Simulation summary

compound  space group  case  method  remark  result
monoclinic Ga₂O₃  -  indium-on-gallium substitution adjacent to a vacant gallium site, charge -1, spin 1, on the Ga site with 4 O at a mean 1.84 Å and the Ga site with 6 O at a mean 2.00 Å, about Cs symmetry, nucleus: O with 2 Ga at 1.97 to 1.98 Å, 7.45 Å from the atom with the most spin  PBEsol on HSE06 geometries  -  isotropic ¹⁷O hyperfine coupling a -13.5 MHz; axial ¹⁷O hyperfine coupling b (A∥ = a + 2b) -54.1 MHz; quadrupole coupling eQVzz/h of ¹⁷O -10.6 MHz; net spin on the atom (in its Voronoi cell) 0.749 electrons
amorphous In-Ga-O with In:Ga = 1:1  -  O vacancy holding one H (charge 0; as H on metal; the missing O was bonded to 3 In; nearest metals In at 1.9 Å, In at 2.1 Å, Ga at 3.2 Å, In at 3.3 Å and In at 3.5 Å)  HSE06  not checked against measurements; a learned potential made the glass; it may ionize in a larger cell  energy relative to the mean of the two neighbouring charge states (positive if this form is never stable) 0.59 eV
O diffusion along the coincidence interface of Ir(111) with two sheets of graphene  -  coincidence lattice of 13:16 surface meshes, azimuthal rotation 13.9°, graphene strained by -0.5% and -0.5%  rev-vdW-DF2  the same calculation in r2SCAN missed its lab check; an idealized interface  segregation energy from its most stable site in bulk Ir (negative if bound) -3.57 eV
MoN  Pnma, no. 62  solute Os atoms, element-rich limits at μi = μi(pure element) or where a vacancy formation energy reaches zero, other compounds neglected  RPBE on r2SCAN geometries  the same calculation in r2SCAN missed its lab check; the perfect host can distort, which makes this less sure; this route is in doubt  equilibrium activation energy of diffusion by Mo vacancies, from its most stable site (Mo-rich) 3.05 eV; equilibrium activation energy of diffusion by Mo vacancies, from its most stable site (N-rich) 2.62 eV
gas-phase reaction CoCp2 + Si(NH2)4 → Co(NH2)Cp + Si(NH2)3(cyclo[CHCHCHCHCH])  -  second reactant: a molecular model of an amino group; surface modeled: silicon nitride  ωB97X-D3(BJ)  -  reaction entropy at 298 K and 1 bar 65.7 J/(mol K); zero-point contribution to the reaction enthalpy -6.4 kJ/mol
TiSi₂  Fddd, no. 70  freestanding 0.62-nm-thick (010)-oriented thin film, a < b < c, 9 atomic layers thick, both surfaces Si-terminated and cut 0.72 Å above the next Ti layer, ordered N adlayer of 4.9 atoms/nm² on the top surface, transport along [100] at 300 K  r2SCAN  not checked against measurements; partly reconstructed from the ideal cut  ballistic conductance per width 2.33 G₀/nm; ballistic conductance per cross-sectional area 0.292 ×10¹⁵ S/m²; ratio to the bulk's ballistic conductance per area 0.436; ratio to the bulk's conductivity (at the same constant relaxation time) 0.211; ratio to the clean film's ballistic conductance (along the same crystal direction) 0.579
TaAl3  I4/mmm  D022 structure, in shear on (001) along [010], other stresses relaxed  RPBE  past the first instability in r2SCAN  true shear stress (at 24.5% shear strain) 15.6 GPa; true shear stress (at 28% shear strain) 16.0 GPa; true shear stress (at 31.5% shear strain) 15.9 GPa
NiCl₂(ad) → NiCl(ad) + Cl(ad) on Ni/Si-terminated NiSi(111) precovered with 7.8 × 10¹⁴ Ni atoms/cm²  -  simulation cell of 1.16 nm² in the surface plane  optB88-vdW//rev-vdW-DF2  the same calculation in rev-vdW-DF2 missed its lab check on clean surfaces' barriers; it may split as it lands; the barrier may be too high, as the path starts above the reactants' lowest state; the saddle has no imaginary mode on a rigid slab  activation barrier from the adsorbed reactant 0.21 eV
Si  Fd-3m, no. 227  Na interstitial at the Lomer dislocation, Burgers vector 1/2⟨110⟩, line along ⟨110⟩, glide plane (001), core structure: 5/7 ring, one defect per 15.4 Å of line  HSE06 on r2SCAN geometries  not checked against measurements; the crystal between the cell's cores is strongly sheared  most stable charge state (at the core, Fermi level at mid-gap) 1 e; most stable charge state (in the bulk, Fermi level at mid-gap) 1 e
amorphous In-Ga-O with In:Ga = 1:2  -  O vacancy holding one H (charge 0; as H on metal; the missing O was bonded to 2 In and 2 Ga; nearest metals Ga at 1.8 Å, In at 2.0 Å, In at 2.3 Å, Ga at 2.5 Å and Ga at 3.7 Å)  HSE06 on r2SCAN geometries  not checked against measurements; a learned potential made the glass; it may ionize in a larger cell; this form is never the stable one in HSE06  standard deviation of the whole ESR pattern from In, Ga and H hyperfine splittings 158.4 mT; standard deviation of the whole ESR pattern from In, Ga and H hyperfine splittings (without the nucleus that adds most) 30.7 mT; participation ratio of the spin (as a share of a cell of about 180 atoms) 0.020
hexagonal La₂O₃  P-3m1, no. 164  yttrium-on-lanthanum substitution adjacent to a vacant oxygen site, net charge +1, electron spin 1/2, host O site with 6 bonds to La averaging 2.73 Å, symmetry close to Cs  HSE06  -  net spin on all the La atoms 0.62 electrons; net spin on all the O atoms 0.28 electrons; net spin on all the Y atoms 0.11 electrons
the reaction AlH3(N(CH3)3)* → AlH2(N(CH3)3)* + H* on Al/Rh-terminated RhAl(110) precovered with 15.8 Rh per nm²  -  1.01 nm² cell  RPBE//rev-vdW-DF2  -  energy of the transition state relative to the gas-phase reactant -2.52 eV
interstitial C near the interface of SiO2 on 4H-SiC(11-20)  -  0.7 Å into the amorphous SiO2 from interface 2, bonded to 1 C + 1 O at charge +2, bonded to 1 C + 1 O + 1 Si at charge -2  HSE06  one site in one model; a metastable level; this method missed its lab check; includes rebonding  vertical level above valence band of 4H-SiC (charge +2 to +1) 2.96 eV; relaxation energy after the vertical transition (charge +2 to +1) 1.24 eV; mass-weighted displacement ΔQ between the charge states (+2/+1) 5.4 amu^½ Å
Ru  P6₃/mmc, no. 194  random distribution of Pt on the Ru sublattice, 12.0 for every 100 atomic sites of the perfect crystal  LDA on PBEsol geometries  -  density of states at the Fermi level 0.78 states/(eV atom)
gas-phase ligand exchange TiCpCl3 + SiH3N(CH3)2 → Ti(N(CH3)2)CpCl2 + SiH3Cl  -  -  ωB97X-D3(BJ)  -  Ti-N distance (new bond in the first product) 1.85 Å; Ti-N Mayer bond order (new bond in the first product) 1.20; Hirshfeld charge on the Ti in the first product 0.36 e; Si-Cl distance (new bond in the second product) 2.05 Å; Si-Cl Mayer bond order (new bond in the second product) 1.13; Hirshfeld charge on the Si in the second product 0.34 e
4H-SiC  -  niobium-on-silicon substitution, energetically preferred configuration in each charge state  HSE06  not checked against measurements  relaxation volume (charge -1, Fermi level at the valence band top) 9.6 Å³; relaxation volume (charge -1, Fermi level at the conduction band bottom) 9.2 Å³; slope of the formation energy with tensile biaxial strain in the (001) plane (charge -1, Fermi level at the valence band top) -304 meV/%; slope of the formation energy with tensile strain under uniaxial stress along [100] (charge -1, Fermi level at the valence band top) -120 meV/%
HfO₂  Pca2₁, no. 29  silicon-on-hafnium substitution adjacent to the oxygen self-interstitial, charge +1, spin 1/2, about C1 symmetry, nucleus: Hf with 7 O at 2.02 to 2.26 Å, 3.11 Å from the atom with the most spin  PBEsol on HSE06 geometries  the electron may be partly the host's own  net spin on the atom (in its Voronoi cell) 0.010 electrons
AlNi₃  Pm-3m, no. 221  phosphorus at an interstitial site, p(PH₃) = p(H₂) = 1 bar, assuming no compound formation  RPBE on rescaled r2SCAN geometries  not checked against measurements; run without spin, though r2SCAN would give the crystal moments  log10 of the solubility in P atoms per host atom (100 °C) -4.7; log10 of the solubility in P atoms per host atom (400 °C) -2.8
free-standing monolayer 1H-MoS2 with a vacancy of one Mo and three of its S neighbours (cut from the upper face)  -  in a periodic sheet of 77 atoms  HSE06-D3(BJ) on r2SCAN+rVV10 geometries  the defect has reconstructed, with an atom moved to another site  computed gap between the filled and empty levels at Γ 1.43 eV
ZnO  P6₃mc, no. 186  B4 structure, compression ∥ [2-1-10], uniaxial stress state  r2SCAN  -  strain energy (at 12% compressive strain) 75.6 meV/atom
amorphous Ga-Zn-O with Ga:Zn = 5:1  -  O atom (bonded to 3 Ga at 1.86 to 1.90 Å) (the 2nd highest in coupling of 3 such), undefected host, quenched structure no. 7  LAK on r2SCAN geometries  such values missed their lab check; a learned potential made the glass  quadrupole coupling C_Q of ¹⁷O 5.28 MHz
α-cristobalite SiO2(101) with 4.9 single silanols per nm²  -  band of the symmetric C-H stretch of CH3 bonded to C (4 modes per cell) at the reacting site after the step O-SiMe3* + [AlMe2(OiPr)]2 → O-Al2Me3(OiPr)2* + SiMe4 (earlier: SiMe3(NMe2) binds at O-H and loses NMe2 as HNMe2), 1.6 nm² cell  r2SCAN+rVV10  the product may have lower forms  mean length of the stretching bonds 1.094 Å; Cartesian force constant between the bond's two atoms (along the bond) 29.8 eV/Å²
bixbyite In₂O₃  Ia-3, no. 206  nitrogen-on-oxygen substitution adjacent to a vacant oxygen site, total spin moment of 1 μB in the +2 charge state and 0 μB in the +1 charge state, with a metastable structure in the +1 charge state  HSE06  one charge is never the lowest (negative U); the host also self-traps holes; from an extrapolated curve; such barriers missed their lab check, and real ones can be far lower  classical capture barrier from the configuration-coordinate curves (hole capture at charge +1) 0.03 eV
second transition state in the aqueous cleavage of the Si-Si bond of Si(SiH₃)(OH)₂-SiH₃ (a cluster model of silicon) by HF  -  2 further explicit waters, etchant at 1 mol/L, associative path; at this point: Si-Si breaks and 2 H transfers  ωB97M-V/SMD//B3LYP-D4  -  Si-Si Wiberg bond order (bond to the leaving group) 0.10; intrinsic atomic orbital charge on the central Si 1.54 e; intrinsic atomic orbital charge on the leaving Si -0.28 e